First-principles data

| crystal | system | method | remark | shortest Ir–O bond length, q = +3 [Å] | off-centre displacement of the Ir atom at charge +3 [Å] | shortest Ir–O bond length, q = +2 [Å] | off-centre displacement of the Ir atom at charge +2 [Å] | shortest Ir–O bond length, q = +1 [Å] | off-centre displacement of the Ir atom at charge +1 [Å] |
|---|---|---|---|---|---|---|---|---|---|
| quartz-type GeO2 | Ir atom occupying a Ge lattice site | r2SCAN | this charge state isn't settled | 1.70 | 0.49 | 1.71 | 0.35 | 1.81 | 0.32 |